Calculated properties

We ran TASK on a Si monovacancy near the interface between Si3N4 and Si(001) (9.3 Å deep on the Si side of interface 1, 4 Si bonds at the site) (remark: one site in one model; shallow levels aren't counted; a nearby site is lower; a lower state of another sort isn't counted; the defect moves or rebonds away from this site; the carrier is trapped on other atoms nearby) and found that its most stable defect charge state with the Fermi energy at the top of the silicon valence band is 0.00 e and its most stable charge state for a Fermi level at the Si conduction-band edge is -2 e.

We ran r²SCAN+rVV10 on a top Fe atom (originally bonded to 5 O) carrying 2 OCH3 (the surface has 2 H on its O atoms) on bare α-Fe2O3(01-12) (1.35 nm² cell) and found that its atoms-in-molecules (AIM) Bader charge of Fe is 1.75 e, its total Bader charge on the ligands is -1.17 e, its outward shift of the Fe atom is 1.95 Å, its shortest bond length between the Fe atom and the surface is 1.78 Å and its residual coordination number of the Fe atom to the surface is 2.

We ran HSE06 ΔSCF on r²SCAN+rVV10 geometries on a surface O atom (bonded to H and 2 Hf, and to Zr of the adsorbate; level with the adsorbate-free surface's top heavy atom) beside the adsorbed product of the step O-H* + ZrCp(NMe2)3 → O-Zr(C5H5)(NMe2)2* + HNMe2 on hydroxylated monoclinic HfO2(001), with 7.6 bridging OH per nm² (coverage 0.95 per nm²) (remark: its lab check passed, but had no case like this; the product may have lower forms) and found that its O 1s BE (vs. E_vac of the adsorbate-free surface, one-point calibration to experiment) is 537.27 eV and its O 1s CLS relative to the substrate component is 1.96 eV.

We ran r²SCAN on an O vacancy with added H near the interface of amorphous ZrO2 on amorphous SiO2 (1.2 Å into the amorphous ZrO2 from interface 1) (remark: one site in one model; shallow levels aren't counted; the passivant doesn't stay bonded at the defect; includes a wider rearrangement of the stack; its depth differs with its charge) and found that its equilibrium trap charge state with E_F at E_v of a-ZrO2 is 3 e and its defect charge state with the Fermi level at the conduction band edge of amorphous ZrO2 is 1 e.

When the Mg-Na pair (Mg_{Si}–Na_{i}) in quartz (SiO2) (space group P3221, trigonal) (charge 0, spin 1/2, about C1 symmetry, nucleus: Si with 4 O at 1.60 to 1.62 Å, 3.47 Å from the atom with the most spin) is calculated with HSE, the ∫(ρ↑ − ρ↓) dV over the atom's Voronoi cell is 0.003 electrons, the integrated s spin density inside the atomic PAW sphere is -0.002 electrons, the p contribution to the site's PAW-sphere spin magnetisation is -0.002 electrons and the N_d↑ − N_d↓ in the atom's PAW sphere is 0.004 electrons.

We ran transition-state theory on HSE06-D3(BJ)//r²SCAN+rVV10 on the reaction O-AlEt2* + O3 → O-AlEt(CH2CH2-OOOH)* (oxidant's insertion; following O-H* + AlEt3 → O-AlEt2* + C2H6; the grafted Al is bonded to one O and one OH of the surface) on hydroxylated α-Al2O3(0001) surface (15.3 bridging OH nm⁻²) (1.37 nm² simulation cell) (remark: not checked against measurements; a barrierless path may exist; a lower path may exist; one determinant describes ozone poorly) and found that its log10 of the gas-surface reaction rate in s⁻¹ per free site at a reactant gas pressure of 1 Torr and 100 °C is 3.4, its log10 of the gas-surface reaction rate in s⁻¹ per free site at a reactant gas pressure of 1 Torr and 200 °C is 3.1, its log10 of the gas-surface reaction rate in s⁻¹ per free site at a reactant gas pressure of 1 Torr and 300 °C is 2.9 and its log10 of the gas-surface reaction rate in s⁻¹ per free site at a reactant gas pressure of 1 Torr and 400 °C is 2.8.

When a single Ag atom adsorbed on Ir(100) is calculated with r²SCAN+rVV10, the nearest-neighbor Ir distance at the saddle point of the minimum-barrier hop is 2.64 Å, the height h at the TS of the most favorable hop, above the top atom of the clean surface is 2.24 Å, the net Bader charge at the saddle point of the lowest-energy hopping path is 0.24 e and the magnitude of the adatom's Hirshfeld magnetic moment (spin only) at the easiest hop's transition state is 0.00 μB.

We ran HSE06-D3(BJ)//r²SCAN+rVV10 with a ωB97M-V cluster correction on the etch step (*N)2SiF2 + HCl(g) + NH3(g) → (*N)SiClF2 + *NH + NH3(g) (HCl breaking the Si-N back bond, with NH3 as the proton's relay; once the site has reacted with 1 HF; the site also has a dative bond to *NH2) on NH2/NH-terminated β-Si3N4(0001) (6.0 NH2/nm², 6.0 NH/nm²) (lateral cell size: 1.50 nm²) (remark: r2SCAN+rVV10 missed its lab check on barriers; a higher saddle may lie on the way; other bonds change too; the saddle covers only a later part of the step; the saddle covers only part of the step) and found that its reverse barrier from an intermediate is 1.97 eV.

When In on Ga's site at the P core of the perfect 60° dislocation in GaP (space group F-43m) (Burgers vector 1/2⟨110⟩, line along ⟨110⟩, glide plane (111), core structure: glide set, with a 5/7 ring and a single period, one defect per 15.4 Å of line) is calculated with HSE06 on r²SCAN geometries (remark: the same calculation in r2SCAN missed its lab check in Si), the defect–dislocation binding energy at E_F = E_V + 0.68 eV, positive for attraction is 0.54 eV and the defect–dislocation binding energy at E_F = E_V + 1.51 eV, positive for attraction is 0.54 eV.

When the gas-phase protolysis Pt(CH3)2(cod) + H2O2 → Pt(CH3)(OOH)(cod) + CH4 (cod: 1,5-cyclooctadiene) is calculated with PW6B95-D3(BJ)//ωB97X-D3(BJ) (remark: the same calculation in ωB97M-V missed its lab check on activation energies), the enthalpy of activation at 298 K (singlet pathway, from separated reactants) is 107.9 kJ mol⁻¹.

We ran r²SCAN on an O atom (bonded to 2 Ga and 1 Zn; 2.96 Å from the defect) at interstitial H (charge -1; as H on metal; nearest metals Zn at 1.6 Å, Zn at 1.8 Å, Zn at 2.6 Å, Ga at 2.9 Å and Ga at 3.4 Å) in a-In–Ga–Zn–O with cation ratio In:Ga:Zn = 1:3:6 (remark: not checked against measurements; a learned potential made the glass; usually not the lowest form at this charge; includes a lasting rearrangement of the glass; without the cell's charged background, about 0.2 eV higher per unit of positive charge; with the core hole its sign may differ) and found that its initial-state contribution to the O 1s binding energy shift from the average over O atoms in the defect-free film is 0.45 eV and its ΔE_B(O 1s, initial state) with respect to the same site in the defect-free cell is -0.10 eV.

When Ru on Ga's site in GaAl3P4 (space group P-43m) (an ordered alloy) is calculated with DD-RSH-CAM (remark: a charge may not be stable), the lowest stable defect charge state is -2 e.

When an O atom (bonded to 2 In and 2 Zn; 2.79 Å from the defect) at an O vacancy (charge 0; the missing O was bonded to 3 In; nearest metals In at 1.6 Å, In at 2.0 Å, In at 2.1 Å, Zn at 3.6 Å and Zn at 3.6 Å) in amorphous In-Zn-O with In:Zn = 2:1 is calculated with r²SCAN (remark: such values missed their lab check; a learned potential made the glass; the sign means little, as η is near 1), the ¹⁷O C_Q is 1.84 MHz and the quadrupolar asymmetry parameter η_Q is 1.

We ran LAK on r²SCAN geometries on an O atom (neighbours Ga at 1.84 Å (which has 4 O), Zn at 1.91 Å (4 O), Zn at 2.02 Å (4 O); 3.53 Å from the defect) at an O vacancy holding one H (charge -1; as H on metal; the missing O was bonded to 4 Zn; nearest metals Zn at 1.6 Å, Zn at 1.8 Å, Zn at 1.8 Å, Zn at 2.5 Å and Zn at 3.4 Å) in amorphous Ga-Zn-O with Ga:Zn = 1:5 (remark: such values missed their lab check; a learned potential made the glass; metals trap two of the electrons, and in HSE06 such forms are almost never as stable as charge +1) and found that its ¹⁷O C_Q is -2.82 MHz and its quadrupolar asymmetry parameter η_Q is 0.83.

When the Sb-Si pair (Sb_{Si}–Si_{i}) in diamond cubic Si (space group Fd-3m, cubic) (spin magnetic moments of 0 and 1 μB in charge states +1 and 0, respectively, metastable in charge state +1) is calculated with HSE (remark: it has rearranged away from the named sites), the offset ΔQ of the potential energy curve minima for charge states +1 and 0 is 1.28 amu^½ Å and the largest single-atom relaxation between charge states +1 and 0 is 0.09 Å.

We ran ωB97M-V/SMD//B3LYP-D4 with no outer waters on the aqueous conversion of [Cu(C4H5NO4)(H2O)2] (square pyramidal, doublet, ligand bound by 1 amine N and 2 carboxyl O) to [Cu(C4H5NO4)(H2O)4] (octahedral, doublet, ligand bound by 1 amine N and 1 carboxyl O) (balanced by liquid water; ligand, in any protonation state: L-aspartate) (remark: not checked against measurements) and found that its ΔG° at 25 °C is 1.6 kJ mol⁻¹.